Computed values

| Formula | Space group | Functional | Energy above hull [meV/atom] | Cohesive energy [eV/atom] | Density [g/cm³] | Formation energy with spin-orbit coupling [eV/atom] |
|---|---|---|---|---|---|---|
| Na3Rh2NpS6 | C2/m | DFT-r2SCAN | 48 | 4.25 | 5.07 | -1.223 |